Simulation summary

compound & symmetry & system & theory & result \\
\hline
YPd & Cmcm & - & PET-MAD-S 1.6 (machine-learned potential) & cell volume per atom 22.4 Å^3/atom \\
LiRhSe2 & P-3m1, no. 164 & at 4 GPa & PBEsol+DMFT & max. long-lived d moment (PM state) 0.033 μ_B; maximum short-time (τ = 0) d-shell moment 1.162 μ_B \\